First-principles data

N<sub>2</sub>OSi<sub>2</sub> (space group Cmc2<sub>1</sub>, no. 36), complex of silicon-site aluminum and silicon-site boron, spin-1/2 center with charge -1 and roughly C1 symmetry by r2SCAN on HSE06 geometries => total spin population on the Al atoms 0.00 electrons, total spin population on the B atoms -0.01 electrons, total spin population on the N atoms 0.92 electrons, total spin population on the O atoms 0.09 electrons, total spin population on the Si atoms 0.01 electrons
wurtzite AlN (space group P63mc), Ti on Al's site next to Zr on Al's site, charge -1, spin 1/2, about Cs symmetry by PBEsol on HSE06 geometries (remark: the ground state is unsure) => total spin population on the Al atoms 0.19 electrons, total spin population on the N atoms 0.25 electrons, total spin population on the Ti atoms 0.28 electrons, total spin population on the Zr atoms 0.28 electrons
wurtzite GaN (space group P6<sub>3</sub>mc, no. 186), complex of gallium-site aluminum and gallium-site manganese, q = 0, S = 2, approx. Cs point group by DD-PBE0 on HSE06 geometries => total spin population on the Al atoms 0.01 electrons, total spin population on the Ga atoms 0.10 electrons, total spin population on the Mn atoms 3.76 electrons, total spin population on the N atoms 0.13 electrons
sapphire (Al<sub>2</sub>O<sub>3</sub>), complex of aluminum-site hafnium and oxygen-site nitrogen, spin-1/2 center with charge -1 and roughly C1 symmetry by DD-PBE0 on HSE06 geometries => total spin population on the Al atoms 0.05 electrons, total spin population on the Hf atoms 0.64 electrons, total spin population on the N atoms 0.00 electrons, total spin population on the O atoms 0.31 electrons
cubic O<sub>3</sub>Y<sub>2</sub> (space group Ia-3, no. 206), complex of yttrium-site aluminum and yttrium-site hafnium, S = 1/2 center of charge 0 and roughly C1 symmetry, on one Y site coordinated by 6 O at 2.28 Å on average and another by 6 O at 2.28 Å on average by r2SCAN on HSE06 geometries => total spin population on the Al atoms 0.00 electrons, total spin population on the Hf atoms 0.00 electrons, total spin population on the O atoms 0.38 electrons, total spin population on the Y atoms 0.61 electrons